First-principles data

stannite copper zinc tin selenide by r2SCAN meta-GGA -> rms displacement along one axis at 298 K (Cu) 0.133 Å, rms displacement along one axis at 298 K (Zn) 0.116 Å, rms displacement along one axis at 298 K (Sn) 0.098 Å, rms displacement along one axis at 298 K (Se) 0.101 Å
8H hexagonal barium manganese trioxide by r2SCAN+U -> rms displacement along one axis at 298 K (Ba) 0.089 Å, rms displacement along one axis at 298 K (Mn) 0.061 Å, rms displacement along one axis at 298 K (O) 0.081 Å